| compound | space group | system | method | remark | magnetization M [Bohr magnetons per atom] | expt. |
|---|---|---|---|---|---|---|
| CsCl-type CoFe | - | - | LDA+SOC | - | 2.2 | saturation moment per atom = 2.35 μB (CuZn type, 0 K, ordered state) |
| hexagonal CsMnBr₃ (cesium manganese bromide) | No. 194 | - | r²SCAN | not the ground state | 1.0 | - |
| Eu2Ni5Zn5 | Pmmm | - | PBE+U | - | 1.2 | - |
| tetragonal BaIrK₂O₄ | No. 119 | -2% equibiaxial strain in (001) | HSE | - | 0.0 | - |
| Fe5Zn | Cmmm | - | r²SCAN | - | 2.1 | - |
| trigonal Al₂Fe₃Si | No. 164 | - | LDA | - | 0.0 | - |
| ZrFeZn5 | P4/mmm | - | TM | - | 0.3 | - |
| Fe2AsI | R3m | at 3 GPa | LDA | - | 0.5 | - |